Computed values

Q: What does rVV10 give for hexagonal titanium(IV) telluride (TiTe₂) (P6₃/mmc, no. 194)?
A: The formation energy is -0.55 eV per atom.
Experiment gives TiTe2 (P-3m1) a formation enthalpy of -0.736 eV/atom.

Task: estimate the r2SCAN result for trigonal ordered Mg₀.₂₅Cd₀.₂₅Zn₀.₅Te (P3m1, no. 156).
Answer: computed band gap 1.41 eV

Task: estimate the r2SCAN result for Mg3BN3 (P4/mmm) (+2% biaxial strain in the (001) plane, other dimensions held).
Answer: energy relative to the unstrained cell 7.473 meV/atom and mean in-plane stress, positive in tension 5.650 GPa

Task: estimate the v2-sregTM result for trigonal Cu₂GaO₄Sc (P3̄m1, no. 164).
Answer: mean electron effective mass 0.49 electron masses

Task: estimate the PBEsol result for orthorhombic ordered In₀.₇₅Ga₀.₂₅Sb (Pmm2, no. 25).
Answer: formation energy -0.08 eV per atom

Task: estimate the r2SCAN result for monoclinic tricopper silicide (Cu₃Si) (P2/m, no. 10) (keeping the Pt₃Si lattice).
Answer: density of states within about 0.4 eV of the Fermi level 0.365 states/eV per atom

Q: What does r2SCAN give for orthorhombic NbSi₄Ti (F222, no. 22)?
A: The density is 4.904 g/cm³, the mean distance to the nearest neighbour is 2.540 Å, the lattice constant a is 4.797 Å, the lattice constant b is 8.308 Å, the lattice constant c is 8.601 Å and the mean distance from the Nb site to its 10 nearest neighbours is 2.697 Å.

Task: estimate the MACE-MPA-0 (machine-learned potential) result for monoclinic Ag₂La₃LiO₆ (C2/m, no. 12).
Answer: lowest optical phonon at the zone centre (negative if imaginary) 58.14 cm⁻¹

Task: estimate the HSE06 result for orthorhombic AlZnZr₂ (Pmmm, no. 47).
Answer: computed band gap 0.00 eV

Task: estimate the r2SCAN result for Ti4MoNi (P4/mmm).
Answer: density of states within about 0.4 eV of the Fermi level 1.336 states/eV per atom

Q: What does r2SCAN give for Sc3InO (Pm-3m)?
A: The resistivity at 300 K is 33.0 μΩ cm.

Task: estimate the PET-OMAD-S (machine-learned potential) result for AgInGa4S4Se4 (P-42m) (+2.25% shear strain between [110] and [001]) (remark: without LO-TO splitting).
Answer: highest zone-center phonon frequency 328 cm⁻¹